CoAu6Zn12 (space group R-3m) was studied in r2SCAN, where its Co 3d partial density of states at the Fermi level per eV per Co atom equals 0.86, its Au 5d partial density of states at the Fermi level per eV per Au atom equals 0.046 and its Zn 3d partial density of states at the Fermi level per eV per Zn atom equals 0.004.

Within r2SCAN, K2FeP2S6 (space group P21/c) is found to have a modulus of rigidity (G) of 9.7 GPa, a modulus of elasticity of 24.6 GPa, a Poisson's ratio of 0.27, a D_calc of 2.38 g/cc, a bulk modulus −V(∂P/∂V) of 14.7 GPa and an AU of 2.4.

Cs2CrI2Cl2 (space group Cmce) was studied in r2SCAN+U+rVV10, where its Curie temperature (Tc) equals 78 K, its T_MFA equals 184 K, its θCW equals 184 K and its energy span of the magnon dispersion equals 47 meV.

Hf6MnIr5 (space group Immm) was studied in r2SCAN, where its interband contribution to ε2 at 0.5 eV equals 95, its interband contribution to ε2 at 0.75 eV equals 73, its interband contribution to ε2 at 1 eV equals 39, its interband contribution to ε2 at 1.25 eV equals 24, its interband contribution to ε2 at 1.5 eV equals 20 and its interband contribution to ε2 at 2 eV equals 15.